First-principles data

formula & system & theory & remark & result \\
\hline
amorphous oxide with a metal composition of In:Ga:Zn = 1:2:1 & O atom (bonded to 2 In, 1 Ga and 1 Zn; 3.45 Å from the defect) at interstitial H (charge +1; as a hydroxyl; nearest metals Ga at 2.4 Å, Zn at 2.6 Å, Ga at 2.7 Å, Ga at 3.3 Å and In at 3.4 Å) & r2SCAN meta-GGA & such values missed their lab check; a learned potential made the glass & quadrupole coupling C_Q of ¹⁷O 4.73 MHz; field-gradient asymmetry η 0.14 \\
amorphous oxide with a metal composition of In:Ga:Zn = 2:3:1 & O atom (of a hydroxyl; neighbours Zn at 2.08 Å (which has 5 O), In at 2.23 Å (6 O), In at 2.28 Å (7 O); H at 0.973 Å; 0.97 Å from the defect) at interstitial H (charge +1; as a hydroxyl; nearest metals Zn at 2.5 Å, In at 2.7 Å, Zn at 2.7 Å, In at 2.8 Å and Ga at 3.1 Å) & HSE06 on r2SCAN geometries & such values missed their lab check; a learned potential made the glass; includes a lasting rearrangement of the glass & quadrupole coupling C_Q of ¹⁷O -4.94 MHz; field-gradient asymmetry η 0.18 \\
amorphous In-Ga oxide (In:Ga = 1:2) & O atom (bonded to 1 In and 2 Ga; 2.50 Å from the defect) at interstitial H (charge -1; as H on metal; nearest metals Ga at 1.6 Å, Ga at 2.2 Å, Ga at 2.6 Å, In at 2.8 Å and Ga at 3.1 Å) & LAK on r2SCAN geometries & such values missed their lab check; a learned potential made the glass; usually not the lowest form at this charge & quadrupole coupling C_Q of ¹⁷O 5.98 MHz \\
amorphous In-Ga-Zn oxide (In:Ga:Zn = 3:2:1) & O atom (neighbours Ga at 1.88 Å (which has 4 O), Ga at 1.95 Å (5 O), In at 2.18 Å (6 O), Zn at 2.22 Å (5 O); 3.56 Å from the defect) at interstitial H (charge -1; as H on metal; nearest metals Ga at 1.6 Å, Zn at 1.8 Å, Ga at 2.9 Å, Ga at 3.2 Å and In at 3.4 Å) & r2SCAN meta-GGA & such values missed their lab check; a learned potential made the glass; usually not the lowest form at this charge & quadrupole coupling C_Q of ¹⁷O 3.60 MHz; field-gradient asymmetry η 0.68 \\
amorphous oxide with a metal composition of In:Ga:Zn = 1:3:2 & O atom (bonded to 2 Ga and 1 Zn at 1.83 to 1.96 Å), pristine, quenched model 8 & HSE06 on r2SCAN geometries & such values missed their lab check; a learned potential made the glass & quadrupole coupling C_Q of ¹⁷O 6.15 MHz \\
amorphous oxide with a metal composition of In:Ga:Zn = 3:1:2 & O atom (bonded to 1 In, 1 Ga and 1 Zn; 3.32 Å from the defect) at an O vacancy (charge 0; the missing O was bonded to 1 In and 2 Zn; nearest metals Zn at 1.7 Å, Zn at 1.8 Å, In at 1.8 Å, In at 3.2 Å and Ga at 3.5 Å) & HSE06 on r2SCAN geometries & such values missed their lab check; a learned potential made the glass & quadrupole coupling C_Q of ¹⁷O 2.93 MHz \\
gallium zinc oxide (amorphous, 1 Ga per 1 Zn) & O atom (bonded to 1 Ga and 2 Zn; 2.69 Å from the defect) at an O vacancy holding two H (charge 0; as two H on metals; the missing O was bonded to 2 Ga and 1 Zn; nearest metals Ga at 1.7 Å, Ga at 2.0 Å, Zn at 2.4 Å, Zn at 3.0 Å and Zn at 3.3 Å) & LAK on r2SCAN geometries & such values missed their lab check; a learned potential made the glass & quadrupole coupling C_Q of ¹⁷O 4.85 MHz \\
amorphous oxide with a metal composition of In:Ga:Zn = 2:1:2 & O atom (bonded to 3 In; 1.64 Å from the defect) at interstitial H (charge -1; as a hydroxyl; nearest metals Zn at 2.4 Å, Zn at 2.5 Å, In at 2.7 Å, In at 2.9 Å and In at 3.0 Å) & LAK on r2SCAN geometries & such values missed their lab check; a learned potential made the glass; it may ionize in a larger cell; metals trap two of the electrons, and in HSE06 such forms are almost never as stable as charge +1; includes a lasting rearrangement of the glass & quadrupole coupling C_Q of ¹⁷O 3.43 MHz \\